Compound & Space group & System & Functional & Remark & ΔE$_{f}$ [eV] \\
\hline
YCu3Ga2 & P63/mmc & neutral Cu vacancy (7-fold site), 36-atom cell, from the pure elements & hybrid DFT (HSE06) & doubtful: it includes the strain energy of another functional's geometry & 0.57 \\
Ru-Ni-Cu-Al compound RuNiCuAl$_{3}$ & No. 156 & neutral missing Cu atom (v$_\text{Cu}$), pure-element reservoirs, 36-atom supercell & PET-OMat-S (machine-learned potential) & - & 0.27 \\